Calculated properties

crystal; space group; system; experimental value; theory; result
Ge3Se5; P-3m1; -; -; PBEsol; "density 5.79 g/cm³; energy above competing phases 38 meV/atom; states at Fermi level 0.36 per eV per atom"
Ga2In4Sr3As6; C2/m, No. 12; -; -; r²SCAN; calculated band gap 0.00 eV
MnLiSe2; P-3m1, No. 164; (10-11) facet; -; r²SCAN; work function 4.81 eV
CoNi16Si7O32; Cm, No. 8; -; -; r2SCAN+U; bulk modulus 163 GPa
NbTaHf2C4; I-4m2, No. 119; -; -; r²SCAN; volume 11.8 Å³ per atom
ThLi2Ge2; P4/nmm, No. 129; -; -; r²SCAN; "density 6.92 g/cm³; energy above competing phases 1 meV/atom; cohesive energy 3.96 eV/atom; states at Fermi level 0.16 per eV per atom"
LiAgB2S4; I-4; -; -; r²SCAN; net magnetic moment 0.00 μB per atom
TiO2; C2/m, No. 12; -; TiO2 (rutile, P42/mnm): density = 4.2 g/cm³; r2SCAN+U; "density 3.77 g/cm³; energy above competing phases 18 meV/atom"